{"compound": "B on C's site near the interface of SiO2 on the polar faces of 4H-SiC", "system": "3.8 Å into the 4H-SiC from interface 1, the Si face, (0001), of 4H-SiC against SiO2", "method": "TASK", "remark": "one site in one model; the same calculation in HSE06 missed its lab check", "transition level above valence band of 4H-SiC (0/-1) [eV]": 0.42}